DFT results

Formula  Space group  Case  Theory  Result
Au2CuSn3  R-3c  -  PBE  near-Fermi-level density of states (DOS, window half-width ≈ 0.4 eV) 0.343 states/eV per atom
MoSiC2  P-4m2  -  PBEsol  near-Fermi-level density of states (DOS, window half-width ≈ 0.4 eV) 0.632 states/eV per atom; Hill-averaged shear modulus GH 65.62 GPa; modulus of elasticity (Hill average) 178.8 GPa; elastic modulus C11 337.0 GPa; elastic modulus C12 113.6 GPa; elastic modulus C13 178.0 GPa
Ta3NbC4  P-6m2  O_C (next to 5 Ta), 1 out of 16  r2SCAN  near-Fermi-level density of states (DOS, window half-width ≈ 0.4 eV) 0.419 states/eV per atom
TiN  I4/mmm  -  LDA  near-Fermi-level density of states (DOS, window half-width ≈ 0.4 eV) 0.405 states/eV per atom
1T-PtSe2  P-3m1  neutral Pt vacancy, 27-atom cell  TPSS  near-Fermi-level density of states (DOS, window half-width ≈ 0.4 eV) 0.278 states/eV per atom
ZrW3O8  P1  -  PBE  near-Fermi-level density of states (DOS, window half-width ≈ 0.4 eV) 0.431 states/eV per atom
Co3Ag3Sn2  Pmm2  -  PBE  near-Fermi-level density of states (DOS, window half-width ≈ 0.4 eV) 0.980 states/eV per atom; spin polarisation near the Fermi level -58.82 %; maximum site-projected spin moment 1.431 Bohr magnetons
Nb3S4  P63/m  -  PBEsol  near-Fermi-level density of states (DOS, window half-width ≈ 0.4 eV) 0.403 states/eV per atom
Hf2ZrCN2  P-3m1  -  revPBE  near-Fermi-level density of states (DOS, window half-width ≈ 0.4 eV) 0.280 states/eV per atom
HfWO4  Pc  Cl_O (site 4 of 4), 1 out of 16  r2SCAN  near-Fermi-level density of states (DOS, window half-width ≈ 0.4 eV) 0.311 states/eV per atom
Li2Si  R-3m  -  r²SCAN+D3(BJ)  near-Fermi-level density of states (DOS, window half-width ≈ 0.4 eV) 0.182 states/eV per atom
Sr2ZrRuO6  I4/m  F substituting for O (6-fold site), 8.33% F  LAK  near-Fermi-level density of states (DOS, window half-width ≈ 0.4 eV) 0.161 states/eV per atom; spin polarisation near the Fermi level -96.74 %; net spin magnetic moment per cell 3 Bohr magnetons; maximum site-projected spin moment 1.456 Bohr magnetons